First-principles data

At the BEEF-vdW level, neutral B$_{\mathrm{i}}$ in MgPd$_2$Cu (P4/mmm) (32-atom host supercell) shows an average DOS within approximately ±0.4 eV of the Fermi level of 0.260 states/eV per atom.
At the DFT-PBEsol level, neutral V$_{\mathrm{In}}$ (site 1 of 2) in Ti$_5$AuIn$_4$ (P4/mmm) (40-atom host supercell, chemical potentials taken from the elemental phases) shows a ΔE$_f$ of 2.54 eV.
According to PET-OMAD-S (machine-learned potential), Sr6Zn5Al (Cmmm) has a lowest zone-center optical phonon frequency (negative if imaginary) of 50.25 cm^-1.
At the DFT-PBEsol level, the (100) CaFeNiSi$_2$ surface (I-4m2) (11.6 Å thick film) shows a surface energy per unit area of 1.88 J/m².
At the r2SCAN+rVV10 level, B$_4$P$_3$N (Imm2) shows a hole effective mass (harmonic mean over directions) of 0.340 m_0.
At the DFT-r2SCAN level, neutral V$_{\mathrm{In}}$ (site 1 of 3) in In$_5$AlAs$_6$ (P-1) (36-atom host supercell, chemical potentials taken from the elemental phases) shows a ΔE$_f$ of 0.93 eV.
At the DFT-r2SCAN level, Ir$_3$RhP$_8$ (P1) shows a strong-absorption onset (α = 10 μm⁻¹) of 1.784 eV, a reflectance at 589 nm of 43.08 %, a n at 589 nm of 4.682, an Im(ñ) at 589 nm of 0.784, a n at 193 nm of 2.068 and an Im(ñ) at 193 nm of 2.522.
At the DFT-r2SCAN level, the (100) surface of Al2PAs (Pmn21) (9.8 Å film) shows a surface energy per unit area of 0.85 J/m².
According to DFT-HSE06, ordered In0.25Al0.25Ga0.5P0.5Sb0.5 (P1, no. 1) (remark: doubtful: it includes the strain energy of another functional's geometry) has an excess enthalpy over a mechanical mixture of C2 InGa$_3$P$_2$Sb$_2$ and C2 InAl$_3$P$_2$Sb$_2$ of 0.990 meV/atom.
According to DFT-PBEsol, AuAg$_4$In (Cmmm) has a cell volume per atom of 17.4 A^3/atom.
At the DFT (LDA) level, the (100) NiAgIn$_2$ surface (Imm2) (8.8 Å thick film) (remark: doubtful: it includes the strain energy of another functional's geometry) shows a surface energy per unit area of 1.03 J/m².
According to DFT-PBEsol, LiTi$_3$O$_6$ (R3) has an average DOS within approximately ±0.4 eV of the Fermi level of 0.448 states/eV per atom, a spin polarization near the Fermi level of 26.86 % and a maximum local spin moment of 0.286 μ_B.
At the DFT-PBEsol level, Br$_{\mathrm{Cl}}$ (4-fold site) in RbBeCl$_3$ (C2/m) (substituted fraction x = 1/18) shows a substitution energy of 0.45 eV.
According to DFT-r2SCAN, Sc2Pd8Zn2In3Ga (Immm) has a cell volume per atom of 16.3 A^3/atom.
According to DFT-r2SCAN, AgBiF$_4$ (I4$_1$md) has a cell volume per atom of 18.3 A^3/atom.
According to DFT-r2SCAN, the (010) ZrRhGe surface (Pnma) (4.0 Å thick film) has a workfunction of 4.47 eV.
According to DFT-PBEsol, the (110) LaHfRh$_2$ surface (P4/mmm) (9.2 Å thick film) has an average DOS within approximately ±0.2 eV of the Fermi level of 0.653 states/eV per atom.
At the MACE-MPA-0 (machine-learned potential) level, Ru2Ni3Al5 (Cmmm) shows an enthalpy of formation of -0.69 eV per atom.
At the optB86b-vdW level, V$_2$CSi (P6$_3$/mmc) shows an average DOS within approximately ±0.4 eV of the Fermi level of 0.582 states/eV per atom.
At the DFT-HSE06 level, the (10-10) AlSiO$_3$ surface (P-31m) (12.3 Å thick film) shows a computed E$_g$ (direct) of 5.152 eV.
At the PET-OMat-S (machine-learned potential) level, a neutral Sc vacancy (site 3 of 3) in Sc5AlN6 (Pmmm) (48-atom cell, from the pure elements) shows a ΔE$_f$ of 9.06 eV.
According to DFT-PBEsol, neutral Li$_{\mathrm{i}}$ in Rb$_2$TcF$_6$ (P-3m1) (27-atom host supercell, chemical potentials taken from the elemental phases) has a ΔE$_f$ of -2.06 eV.
At the r2SCAN+rVV10 level, Ge$_{\mathrm{Ga}}$ in Ga$_2$SSe$_2$ (I4$_1$md) (substituted fraction x = 1/12) (remark: doubtful) shows a net magnetic moment of the simulation cell (spin only) of 0.333 μ_B and a maximum local spin moment of 0.055 μ_B.
At the r2SCAN+SOC level, the (001) surface of HfAg (P4/nmm) (19.6 Å film) shows a surface energy per unit area of 2.90 J/m².
At the DFT-PBEsol level, Fe$_4$Ni$_5$PtCu$_2$ (I4/mmm) shows a computed band gap of 0.00 eV.
At the DFT-PBEsol level, the (0001) MgCoO$_3$ surface (R-3) (13.5 Å thick film) shows a maximum local spin moment of 0.747 μ_B.
At the DFT-PBEsol level, the (100) surface of BaPt2Zn4 (P42/mnm) (3.9 Å film) shows a surface energy per unit area of 1.25 J/m².
At the G0W0+BSE level, ScInGaAlO$_6$ (R3) shows a n$_{BSE}$(589 nm) of 2.052.
At the DFT (LDA) level, In$_2$AlGa$_3$P$_4$As$_2$ (C2) (remark: doubtful: it includes the strain energy of another functional's geometry) shows an excess enthalpy over a mechanical mixture of Imm2 InAl$_2$P$_2$As and Imm2 InGa$_2$P$_2$As of -1.133 meV/atom.
At the DFT-HSE06 level, Ti$_{\mathrm{Sc}}$ in KNa$_2$ScBr$_6$ (R3) (substituted fraction x = 1/4) shows an a-axis length of 7.438 Å, a lattice constant c of 20.22 Å, a mean dopant-site bond length (CN = 6) of 2.609 Å and a change in average atomic volume of -0.498 %.
At the r2SCAN+D3(BJ)-ATM level, Ta$_{\mathrm{Y}}$ in Y$_2$Pd$_4$InGe$_3$ (C222) (substituted fraction x = 1/6) shows a substitution energy of 3.32 eV.
At the DFT-PBEsol level, MnZn (P4/mmm) shows a net spin moment of 1.40 μ_B/atom.